Simulation summary

Calculations on one CO2 molecule in Si4O5N2 in the amorphous state (at the migration bottleneck of one glass model, inside a ring with 8 Si, 4 N and 4 O members, centred 1.93 Å from the nearest atom before gas insertion, tightest contact 2.29 Å from guest C to host O) with rev-vdW-DF2 on r2SCAN+rVV10 geometries (remark: not checked against measurements; a learned potential made the glass; for the intact gas, which may also react with the glass) yield an activation energy of permeability (peak of the lowest-barrier path across the glass, gas-phase reference) of 3.03 eV and an Ea for diffusion (highest transition state on the easiest route through the glass vs. the most stable site) of 3.25 eV.
With ωB97M-V//ωB97X-D3(BJ), we obtain for the gas-phase dissociation GaH3(thf)⁻ (in loosely held pieces) → GaH2(thf)⁻ (as loosely held pieces) + H (thf: tetrahydrofuran) (remark: not checked against measurements; the ion is at best metastable; a dipole-bound anion wouldn't show in this basis) a ΔE_diss(0 K) of 2.45 eV.